Relaxed structures from a DFT study of Al at the coincidence interface of Rh(111) with TiN(001)

They can include metastable forms and reference structures, such as a clean host or a free molecule. Learned potentials proposed many of the starting structures, and made any amorphous part.

A slab (AlN44Rh95Ti44), relaxed in r2SCAN with the first 38 atoms held:
184
Lattice="-2.6874 9.3093 0 -10.7495 0 0 0 0 32.61" pbc="T T F"
N -4.193 0.887 12.735
N -5.904 3.469 12.844
N -7.606 6.022 12.847
N -11.761 6.814 12.827
N -0.064 0.025 12.911
Ti -2.164 0.435 12.9
Ti -6.222 1.343 12.895
N -8.317 1.757 12.895
N -1.761 2.547 12.899
Ti -3.831 2.932 12.887
Ti -7.936 3.831 12.899
N -10.029 4.297 12.882
N -3.457 5.067 12.876
Ti -5.543 5.539 12.877
Ti -9.648 6.369 12.945
Ti -3.11 7.27 12.93
N -5.158 7.612 12.86
Ti -7.256 8.15 12.896
N -9.307 8.539 12.862
Ti -10.439 2.173 12.973
Ti -1.404 4.754 12.988
Ti -11.348 8.917 12.976
Rh -7.676 2.021 15.012
Rh -2.211 2.111 14.989
Rh -6.253 4.283 15.011
Rh -3.568 4.478 14.965
Rh -7.611 6.613 14.961
Rh -4.902 6.829 14.988
Rh -8.946 8.991 14.985
Rh -3.489 9.085 15.049
Rh -9.053 4.38 15.123
Rh -4.891 2.052 15.178
Rh -2.175 6.724 15.238
Rh -6.227 9.084 15.172
Rh -10.323 6.718 15.317
Rh -10.283 2.064 15.375
Rh -11.627 4.394 15.357
Rh -11.631 9.037 15.354
N -2.106 0.466 6.509
N -6.267 1.318 6.504
N -10.417 2.161 6.523
N -3.817 3.008 6.506
N -7.977 3.856 6.515
N -1.376 4.698 6.518
N -5.529 5.545 6.509
N -9.686 6.393 6.515
N -3.085 7.236 6.518
N -7.241 8.084 6.501
N -11.396 8.932 6.517
Ti -0.032 0.046 6.688
Ti -4.185 0.89 6.657
Ti -8.344 1.738 6.686
Ti -1.737 2.585 6.685
Ti -5.9 3.432 6.67
Ti -10.051 4.276 6.685
Ti -3.448 5.12 6.681
Ti -7.611 5.971 6.676
Ti -11.761 6.814 6.679
Ti -5.159 7.658 6.673
Ti -9.324 8.509 6.676
N -4.187 0.891 8.622
N -5.896 3.43 8.643
N -5.163 7.662 8.649
N -0.031 0.044 8.668
Ti -2.11 0.463 8.669
Ti -6.264 1.318 8.665
N -8.343 1.737 8.664
Ti -10.416 2.161 8.694
N -1.741 2.583 8.665
Ti -3.819 3.006 8.666
Ti -7.976 3.855 8.678
N -10.052 4.276 8.664
Ti -1.374 4.699 8.682
N -3.451 5.123 8.662
Ti -5.529 5.547 8.669
N -7.609 5.969 8.653
Ti -9.687 6.393 8.677
N -11.759 6.815 8.655
Ti -3.084 7.234 8.68
Ti -7.24 8.087 8.66
N -9.321 8.508 8.651
Ti -11.398 8.932 8.684
Ti -4.185 0.886 10.699
Ti -5.901 3.45 10.719
Ti -7.619 5.996 10.734
Ti -5.155 7.638 10.73
Ti -9.325 8.521 10.732
Ti -0.033 0.042 10.761
N -2.105 0.458 10.8
N -6.27 1.323 10.791
Ti -8.344 1.738 10.752
N -10.417 2.158 10.836
Ti -1.737 2.577 10.754
N -3.817 3.003 10.791
N -7.976 3.858 10.808
Ti -10.054 4.28 10.769
N -1.373 4.693 10.83
Ti -3.437 5.101 10.754
N -5.529 5.545 10.794
N -9.684 6.399 10.814
Ti -11.759 6.814 10.769
N -3.085 7.234 10.817
N -7.243 8.088 10.789
N -11.397 8.936 10.826
Rh -6.305 1.256 17.309
Rh -3.588 1.292 17.344
Rh -7.639 3.595 17.306
Rh -4.931 3.611 17.322
Rh -6.276 5.913 17.259
Rh -3.605 5.964 17.317
Rh -7.635 8.238 17.301
Rh -4.928 8.283 17.335
Rh -0.922 1.273 17.417
Rh -2.275 3.616 17.378
Rh -8.957 5.932 17.389
Rh -8.948 1.289 17.494
Rh -10.295 3.606 17.502
Rh -11.65 5.93 17.501
Rh -13.003 8.256 17.454
Rh -10.291 8.272 17.465
Rh -4.933 0.498 19.525
Rh -6.273 2.831 19.52
Rh -3.604 2.833 19.538
Rh -7.604 5.155 19.526
Rh -4.938 5.158 19.502
Rh -6.277 7.472 19.505
Rh -10.316 0.5 19.608
Rh -7.597 0.504 19.603
Rh -2.266 0.503 19.557
Rh -8.943 2.835 19.618
Rh -0.923 2.83 19.595
Rh -10.295 5.159 19.616
Rh -2.273 5.159 19.584
Rh -11.649 7.482 19.616
Rh -8.942 7.479 19.579
Rh -3.614 7.484 19.561
Rh -6.273 9.034 21.736
Rh -7.609 2.049 21.785
Rh -4.936 2.045 21.76
Rh -10.311 2.058 21.792
Rh -2.256 2.054 21.766
Rh -11.651 4.385 21.783
Rh -8.949 4.371 21.767
Rh -6.275 4.375 21.762
Rh -3.603 4.381 21.759
Rh -10.299 6.711 21.795
Rh -7.61 6.701 21.767
Rh -4.942 6.706 21.751
Rh -2.248 6.71 21.78
Rh -11.659 9.048 21.775
Rh -8.955 9.03 21.781
Rh -3.596 9.03 21.774
Rh -3.593 1.265 23.935
Rh -4.934 3.598 23.949
Rh -2.247 3.602 23.941
Rh -3.597 5.933 23.941
Rh -4.944 8.259 23.941
Rh -8.959 1.281 23.967
Rh -6.271 1.265 23.964
Rh -0.906 1.269 23.952
Rh -10.303 3.611 23.953
Rh -7.617 3.606 23.959
Rh -11.648 5.936 23.962
Rh -8.955 5.942 23.969
Rh -6.276 5.931 23.952
Rh -7.623 8.245 23.964
Rh -12.991 8.264 23.95
Rh -10.296 8.255 23.972
Rh -10.299 0.495 26.105
Rh -7.61 0.493 26.121
Rh -4.937 0.499 26.115
Rh -2.259 0.503 26.096
Rh -8.965 2.85 26.111
Rh -6.274 2.812 26.117
Rh -3.591 2.819 26.098
Rh -0.905 2.83 26.104
Rh -4.936 5.149 26.105
Rh -2.245 5.142 26.1
Rh -10.315 5.158 26.113
Rh -7.607 5.166 26.119
Rh -11.662 7.474 26.114
Al -8.959 7.48 26.136
Rh -6.261 7.466 26.113
Rh -3.588 7.48 26.104

A slab (AlN44Rh95Ti44), relaxed in r2SCAN with the first 38 atoms held:
184
Lattice="-2.6874 9.3093 0 -10.7495 0 0 0 0 32.61" pbc="T T F"
N -4.193 0.887 12.735
N -5.904 3.469 12.844
N -7.606 6.022 12.847
N -11.761 6.814 12.827
N -0.064 0.025 12.911
Ti -2.164 0.435 12.9
Ti -6.222 1.343 12.895
N -8.317 1.757 12.895
N -1.761 2.547 12.899
Ti -3.831 2.932 12.887
Ti -7.936 3.831 12.899
N -10.029 4.297 12.882
N -3.457 5.067 12.876
Ti -5.543 5.539 12.877
Ti -9.648 6.369 12.945
Ti -3.11 7.27 12.93
N -5.158 7.612 12.86
Ti -7.256 8.15 12.896
N -9.307 8.539 12.862
Ti -10.439 2.173 12.973
Ti -1.404 4.754 12.988
Ti -11.348 8.917 12.976
Rh -7.676 2.021 15.012
Rh -2.211 2.111 14.989
Rh -6.253 4.283 15.011
Rh -3.568 4.478 14.965
Rh -7.611 6.613 14.961
Rh -4.902 6.829 14.988
Rh -8.946 8.991 14.985
Rh -3.489 9.085 15.049
Rh -9.053 4.38 15.123
Rh -4.891 2.052 15.178
Rh -2.175 6.724 15.238
Rh -6.227 9.084 15.172
Rh -10.323 6.718 15.317
Rh -10.283 2.064 15.375
Rh -11.627 4.394 15.357
Rh -11.631 9.037 15.354
N -2.106 0.466 6.51
N -6.268 1.318 6.504
N -10.417 2.161 6.523
N -3.818 3.008 6.506
N -7.977 3.856 6.516
N -1.376 4.699 6.519
N -5.529 5.545 6.509
N -9.686 6.393 6.515
N -3.086 7.236 6.518
N -7.241 8.084 6.501
N -11.396 8.932 6.517
Ti -0.032 0.046 6.688
Ti -4.185 0.891 6.657
Ti -8.344 1.738 6.686
Ti -1.737 2.585 6.685
Ti -5.9 3.433 6.671
Ti -10.052 4.276 6.686
Ti -3.448 5.12 6.681
Ti -7.612 5.971 6.676
Ti -11.761 6.815 6.679
Ti -5.159 7.659 6.674
Ti -9.324 8.509 6.676
N -4.187 0.891 8.622
N -5.896 3.43 8.643
N -5.164 7.662 8.649
N -0.032 0.045 8.668
Ti -2.11 0.463 8.669
Ti -6.264 1.319 8.665
N -8.343 1.738 8.664
Ti -10.416 2.161 8.694
N -1.741 2.583 8.665
Ti -3.819 3.006 8.666
Ti -7.976 3.856 8.678
N -10.052 4.276 8.664
Ti -1.374 4.699 8.681
N -3.451 5.123 8.662
Ti -5.529 5.547 8.669
N -7.609 5.969 8.653
Ti -9.687 6.393 8.677
N -11.76 6.815 8.655
Ti -3.084 7.235 8.68
Ti -7.241 8.087 8.66
N -9.321 8.509 8.651
Ti -11.398 8.932 8.684
Ti -4.186 0.886 10.699
Ti -5.901 3.45 10.719
Ti -7.619 5.996 10.734
Ti -5.155 7.638 10.73
Ti -9.326 8.521 10.732
Ti -0.033 0.042 10.761
N -2.105 0.458 10.8
N -6.27 1.323 10.791
Ti -8.345 1.738 10.752
N -10.417 2.158 10.836
Ti -1.737 2.578 10.754
N -3.818 3.003 10.791
N -7.976 3.859 10.808
Ti -10.054 4.281 10.768
N -1.373 4.693 10.83
Ti -3.437 5.101 10.754
N -5.529 5.545 10.794
N -9.684 6.399 10.814
Ti -11.759 6.814 10.769
N -3.085 7.234 10.817
N -7.243 8.088 10.789
N -11.397 8.937 10.826
Rh -6.305 1.258 17.305
Rh -3.592 1.294 17.343
Rh -7.639 3.598 17.315
Rh -4.932 3.613 17.323
Rh -6.276 5.916 17.257
Rh -3.607 5.967 17.318
Rh -7.633 8.24 17.307
Rh -4.931 8.284 17.335
Rh -0.929 1.277 17.41
Rh -2.278 3.62 17.377
Rh -8.957 5.933 17.384
Rh -8.943 1.285 17.492
Rh -10.297 3.609 17.501
Rh -11.65 5.931 17.501
Rh -13.005 8.255 17.452
Rh -10.291 8.271 17.461
Rh -4.934 0.496 19.531
Rh -2.262 0.511 19.547
Rh -6.276 2.829 19.523
Rh -3.606 2.833 19.539
Rh -7.606 5.149 19.518
Rh -4.941 5.162 19.504
Rh -6.281 7.477 19.513
Rh -10.321 0.504 19.598
Rh -7.606 0.509 19.598
Rh -8.95 2.834 19.613
Rh -0.924 2.835 19.593
Rh -10.294 5.162 19.617
Rh -2.276 5.162 19.584
Rh -11.651 7.488 19.618
Rh -8.941 7.481 19.575
Rh -3.619 7.49 19.563
Rh -4.939 2.04 21.761
Rh -10.31 2.056 21.786
Rh -7.612 2.06 21.785
Rh -2.261 2.052 21.763
Rh -11.655 4.387 21.782
Rh -8.954 4.386 21.783
Rh -6.275 4.375 21.765
Rh -3.607 4.382 21.761
Rh -10.296 6.717 21.793
Rh -7.612 6.706 21.769
Rh -4.95 6.712 21.755
Rh -2.254 6.713 21.782
Rh -11.649 9.043 21.793
Rh -8.955 9.03 21.785
Rh -6.289 9.028 21.763
Rh -3.599 9.035 21.774
Rh -3.604 1.266 23.945
Rh -0.909 1.287 23.94
Rh -4.929 3.587 23.948
Rh -2.249 3.618 23.943
Rh -3.604 5.932 23.945
Rh -13 8.262 23.949
Rh -4.948 8.264 23.947
Rh -8.961 1.285 23.957
Rh -6.269 1.262 23.959
Rh -10.316 3.599 23.952
Rh -7.622 3.62 23.956
Rh -11.654 5.932 23.958
Rh -8.949 5.943 23.962
Rh -6.283 5.942 23.95
Rh -10.3 8.26 23.968
Al -7.619 8.255 23.98
Rh -10.312 0.503 26.095
Rh -7.618 0.503 26.108
Rh -4.933 0.482 26.094
Rh -2.253 0.501 26.094
Rh -8.964 2.836 26.102
Rh -6.28 2.828 26.102
Rh -3.589 2.825 26.096
Rh -0.91 2.831 26.098
Rh -4.937 5.141 26.096
Rh -10.31 5.156 26.102
Rh -7.62 5.163 26.113
Rh -2.252 5.168 26.101
Rh -11.657 7.487 26.104
Rh -8.95 7.492 26.095
Rh -6.288 7.491 26.085
Rh -3.597 7.486 26.096

A slab (AlN44Rh96Ti44), relaxed in r2SCAN with the first 38 atoms held:
185
Lattice="-2.6874 9.3093 0 -10.7495 0 0 0 0 32.61" pbc="T T F"
N -4.193 0.887 12.735
N -5.904 3.469 12.844
N -7.606 6.022 12.847
N -11.761 6.814 12.827
N -0.064 0.025 12.911
Ti -2.164 0.435 12.9
Ti -6.222 1.343 12.895
N -8.317 1.757 12.895
N -1.761 2.547 12.899
Ti -3.831 2.932 12.887
Ti -7.936 3.831 12.899
N -10.029 4.297 12.882
N -3.457 5.067 12.876
Ti -5.543 5.539 12.877
Ti -9.648 6.369 12.945
Ti -3.11 7.27 12.93
N -5.158 7.612 12.86
Ti -7.256 8.15 12.896
N -9.307 8.539 12.862
Ti -10.439 2.173 12.973
Ti -1.404 4.754 12.988
Ti -11.348 8.917 12.976
Rh -7.676 2.021 15.012
Rh -2.211 2.111 14.989
Rh -6.253 4.283 15.011
Rh -3.568 4.478 14.965
Rh -7.611 6.613 14.961
Rh -4.902 6.829 14.988
Rh -8.946 8.991 14.985
Rh -3.489 9.085 15.049
Rh -9.053 4.38 15.123
Rh -4.891 2.052 15.178
Rh -2.175 6.724 15.238
Rh -6.227 9.084 15.172
Rh -10.323 6.718 15.317
Rh -10.283 2.064 15.375
Rh -11.627 4.394 15.357
Rh -11.631 9.037 15.354
Al -7.24 8.078 4.646
N -2.087 0.482 6.531
N -6.28 1.336 6.529
N -10.42 2.163 6.533
N -3.816 3.008 6.508
N -7.979 3.854 6.517
N -1.373 4.696 6.528
N -5.516 5.527 6.534
N -9.703 6.377 6.535
N -3.082 7.233 6.519
N -7.242 8.083 6.535
N -11.399 8.935 6.518
Ti -4.187 0.978 6.619
Ti -7.612 5.883 6.636
Ti -5.085 7.626 6.628
Ti -9.397 8.54 6.631
Ti -0.022 0.067 6.69
Ti -8.342 1.759 6.692
Ti -1.724 2.585 6.69
Ti -5.899 3.431 6.68
Ti -10.066 4.274 6.69
Ti -3.45 5.098 6.688
Ti -11.77 6.792 6.68
N -4.187 0.892 8.612
N -5.896 3.43 8.649
N -7.609 5.97 8.642
N -5.162 7.66 8.637
Ti -7.241 8.086 8.575
N -9.322 8.509 8.639
N -0.034 0.046 8.672
Ti -2.12 0.448 8.662
Ti -6.262 1.303 8.672
N -8.345 1.736 8.669
Ti -10.419 2.156 8.706
N -1.739 2.582 8.67
Ti -3.812 3.004 8.678
Ti -7.983 3.857 8.69
N -10.055 4.276 8.668
Ti -1.371 4.704 8.693
N -3.449 5.124 8.668
Ti -5.532 5.563 8.677
Ti -9.676 6.407 8.67
N -11.758 6.813 8.658
Ti -3.077 7.239 8.683
Ti -11.405 8.926 8.687
Ti -4.186 0.886 10.704
Ti -5.901 3.449 10.721
Ti -7.617 5.994 10.74
Ti -5.159 7.641 10.739
Ti -9.326 8.519 10.739
Ti -0.032 0.042 10.763
N -2.107 0.458 10.799
N -6.269 1.323 10.793
Ti -8.341 1.74 10.752
N -10.417 2.158 10.841
Ti -1.739 2.579 10.758
N -3.818 2.999 10.793
N -7.975 3.862 10.81
Ti -10.052 4.28 10.772
N -1.373 4.692 10.834
Ti -3.442 5.102 10.754
N -5.529 5.544 10.796
N -9.683 6.399 10.812
Ti -11.759 6.812 10.77
N -3.089 7.235 10.815
N -7.243 8.087 10.777
N -11.393 8.935 10.825
Rh -6.308 1.255 17.31
Rh -3.595 1.291 17.346
Rh -7.642 3.593 17.308
Rh -4.937 3.61 17.323
Rh -6.28 5.913 17.262
Rh -3.61 5.964 17.317
Rh -7.637 8.236 17.301
Rh -4.933 8.282 17.338
Rh -0.929 1.277 17.406
Rh -2.281 3.617 17.377
Rh -8.959 5.929 17.389
Rh -8.95 1.286 17.491
Rh -10.298 3.606 17.502
Rh -11.653 5.929 17.503
Rh -13.008 8.256 17.453
Rh -10.295 8.271 17.464
Rh -4.938 0.496 19.529
Rh -6.28 2.83 19.524
Rh -3.609 2.831 19.539
Rh -7.61 5.153 19.529
Rh -4.943 5.157 19.503
Rh -6.282 7.474 19.509
Rh -10.325 0.501 19.602
Rh -7.607 0.502 19.604
Rh -2.268 0.504 19.554
Rh -8.95 2.831 19.615
Rh -0.928 2.83 19.594
Rh -10.299 5.156 19.62
Rh -2.279 5.158 19.585
Rh -11.657 7.484 19.619
Rh -8.948 7.478 19.573
Rh -3.62 7.486 19.563
Rh -4.943 2.047 21.76
Rh -2.264 2.049 21.764
Rh -10.315 2.057 21.789
Rh -7.617 2.054 21.784
Rh -11.661 4.382 21.785
Rh -8.958 4.382 21.785
Rh -6.279 4.373 21.761
Rh -3.609 4.379 21.759
Rh -10.307 6.71 21.793
Rh -7.617 6.7 21.765
Rh -4.947 6.703 21.752
Rh -2.257 6.706 21.781
Rh -11.656 9.04 21.794
Rh -8.962 9.031 21.778
Rh -6.288 9.028 21.756
Rh -3.603 9.03 21.774
Rh -3.6 1.27 23.944
Rh -0.914 1.276 23.947
Rh -4.941 3.598 23.95
Rh -2.259 3.602 23.945
Rh -6.281 5.926 23.949
Rh -3.604 5.927 23.944
Rh -4.946 8.252 23.946
Rh -8.969 1.28 23.964
Rh -6.279 1.273 23.959
Rh -10.314 3.608 23.959
Rh -7.62 3.603 23.962
Rh -11.66 5.933 23.959
Rh -8.963 5.932 23.962
Rh -13.006 8.258 23.954
Rh -10.31 8.261 23.965
Rh -7.623 8.252 23.953
Rh -10.318 0.501 26.106
Rh -7.626 0.501 26.115
Rh -4.936 0.492 26.11
Rh -2.255 0.496 26.099
Rh -8.97 2.831 26.113
Rh -6.281 2.822 26.114
Rh -3.598 2.82 26.101
Rh -0.912 2.827 26.102
Rh -4.939 5.147 26.105
Rh -10.316 5.157 26.11
Rh -7.625 5.151 26.115
Rh -2.256 5.154 26.102
Rh -11.661 7.484 26.109
Rh -8.968 7.481 26.115
Rh -6.281 7.473 26.108
Rh -3.599 7.479 26.102

A slab (N44Rh96Ti44), relaxed in r2SCAN with the first 38 atoms held:
184
Lattice="-2.6874 9.3093 0 -10.7495 0 0 0 0 32.61" pbc="T T F"
N -4.193 0.887 12.735
N -5.904 3.469 12.844
N -7.606 6.022 12.847
N -11.761 6.814 12.827
N -0.064 0.025 12.911
Ti -2.164 0.435 12.9
Ti -6.222 1.343 12.895
N -8.317 1.757 12.895
N -1.761 2.547 12.899
Ti -3.831 2.932 12.887
Ti -7.936 3.831 12.899
N -10.029 4.297 12.882
N -3.457 5.067 12.876
Ti -5.543 5.539 12.877
Ti -9.648 6.369 12.945
Ti -3.11 7.27 12.93
N -5.158 7.612 12.86
Ti -7.256 8.15 12.896
N -9.307 8.539 12.862
Ti -10.439 2.173 12.973
Ti -1.404 4.754 12.988
Ti -11.348 8.917 12.976
Rh -7.676 2.021 15.012
Rh -2.211 2.111 14.989
Rh -6.253 4.283 15.011
Rh -3.568 4.478 14.965
Rh -7.611 6.613 14.961
Rh -4.902 6.829 14.988
Rh -8.946 8.991 14.985
Rh -3.489 9.085 15.049
Rh -9.053 4.38 15.123
Rh -4.891 2.052 15.178
Rh -2.175 6.724 15.238
Rh -6.227 9.084 15.172
Rh -10.323 6.718 15.317
Rh -10.283 2.064 15.375
Rh -11.627 4.394 15.357
Rh -11.631 9.037 15.354
N -2.106 0.465 6.51
N -6.268 1.317 6.504
N -10.417 2.161 6.523
N -3.818 3.007 6.507
N -7.977 3.855 6.516
N -1.376 4.698 6.519
N -5.529 5.544 6.509
N -9.686 6.392 6.515
N -3.086 7.235 6.518
N -7.242 8.083 6.501
N -11.396 8.931 6.517
Ti -0.032 0.047 6.688
Ti -4.186 0.892 6.657
Ti -8.344 1.739 6.686
Ti -1.737 2.586 6.685
Ti -5.9 3.434 6.671
Ti -10.052 4.276 6.686
Ti -3.449 5.121 6.681
Ti -7.612 5.972 6.677
Ti -11.761 6.816 6.679
Ti -5.159 7.66 6.674
Ti -9.324 8.509 6.676
N -4.187 0.892 8.623
N -5.896 3.43 8.644
N -5.164 7.662 8.65
N -0.032 0.045 8.668
Ti -2.11 0.463 8.67
Ti -6.264 1.319 8.665
N -8.343 1.737 8.664
Ti -10.416 2.161 8.694
N -1.741 2.583 8.665
Ti -3.819 3.006 8.666
Ti -7.976 3.856 8.678
N -10.052 4.276 8.664
Ti -1.374 4.699 8.682
N -3.451 5.123 8.662
Ti -5.529 5.547 8.669
N -7.609 5.969 8.653
Ti -9.688 6.393 8.678
N -11.76 6.815 8.655
Ti -3.084 7.235 8.68
Ti -7.241 8.087 8.661
N -9.321 8.508 8.651
Ti -11.398 8.932 8.684
Ti -4.185 0.886 10.699
Ti -5.901 3.45 10.719
Ti -7.619 5.996 10.735
Ti -5.155 7.638 10.73
Ti -9.326 8.521 10.732
Ti -0.032 0.042 10.762
N -2.106 0.458 10.8
N -6.27 1.323 10.792
Ti -8.345 1.738 10.752
N -10.417 2.158 10.837
Ti -1.737 2.578 10.755
N -3.818 3.003 10.791
N -7.976 3.858 10.808
Ti -10.054 4.281 10.769
N -1.373 4.693 10.83
Ti -3.437 5.102 10.754
N -5.529 5.545 10.794
N -9.684 6.399 10.814
Ti -11.759 6.814 10.769
N -3.085 7.234 10.817
N -7.243 8.088 10.789
N -11.397 8.936 10.827
Rh -6.306 1.256 17.31
Rh -3.593 1.291 17.346
Rh -7.641 3.594 17.307
Rh -4.935 3.61 17.322
Rh -6.278 5.913 17.261
Rh -3.608 5.964 17.317
Rh -7.636 8.237 17.3
Rh -4.932 8.283 17.337
Rh -0.928 1.277 17.404
Rh -2.279 3.617 17.377
Rh -8.958 5.929 17.387
Rh -8.948 1.287 17.49
Rh -10.297 3.606 17.501
Rh -11.651 5.929 17.502
Rh -13.006 8.256 17.452
Rh -10.293 8.271 17.463
Rh -4.936 0.497 19.527
Rh -6.278 2.831 19.522
Rh -3.607 2.831 19.538
Rh -7.608 5.153 19.527
Rh -4.941 5.158 19.502
Rh -6.28 7.475 19.507
Rh -10.323 0.502 19.6
Rh -7.605 0.503 19.602
Rh -2.266 0.504 19.552
Rh -8.948 2.831 19.613
Rh -0.926 2.83 19.592
Rh -10.297 5.156 19.618
Rh -2.277 5.159 19.583
Rh -11.654 7.485 19.617
Rh -8.946 7.479 19.57
Rh -3.618 7.487 19.562
Rh -4.944 6.704 21.749
Rh -4.94 2.047 21.758
Rh -2.261 2.049 21.762
Rh -10.312 2.058 21.787
Rh -7.614 2.055 21.781
Rh -11.658 4.382 21.782
Rh -8.955 4.383 21.783
Rh -6.276 4.374 21.759
Rh -3.606 4.379 21.757
Rh -10.305 6.711 21.79
Rh -7.615 6.701 21.762
Rh -2.254 6.707 21.778
Rh -11.653 9.04 21.792
Rh -8.959 9.031 21.775
Rh -6.286 9.028 21.754
Rh -3.6 9.031 21.772
Rh -3.597 1.271 23.941
Rh -0.911 1.276 23.944
Rh -4.938 3.599 23.946
Rh -2.256 3.602 23.942
Rh -6.278 5.926 23.946
Rh -3.601 5.928 23.941
Rh -7.62 8.253 23.95
Rh -4.943 8.253 23.943
Rh -8.966 1.281 23.961
Rh -6.275 1.274 23.956
Rh -10.311 3.608 23.956
Rh -7.617 3.604 23.959
Rh -11.657 5.933 23.956
Rh -8.96 5.932 23.959
Rh -13.003 8.258 23.951
Rh -10.307 8.261 23.962
Rh -10.315 0.502 26.103
Rh -7.623 0.502 26.113
Rh -4.933 0.492 26.108
Rh -2.251 0.496 26.097
Rh -8.967 2.831 26.11
Rh -6.278 2.823 26.112
Rh -3.595 2.82 26.099
Rh -0.909 2.827 26.099
Rh -4.936 5.147 26.103
Rh -10.312 5.158 26.107
Rh -7.622 5.151 26.113
Rh -2.253 5.155 26.1
Rh -11.657 7.484 26.107
Rh -8.965 7.482 26.112
Rh -6.278 7.474 26.106
Rh -3.596 7.479 26.1
